Calculated properties

r2SCAN+U predicts that tetragonal Ba2 Ho1 O6 U1 (I4/m, #87) has a volume of 16.4 Å³ per atom.

r2SCAN predicts that VPt2Ag (P4/mmm) has a volume of 15.3 Å³ per atom.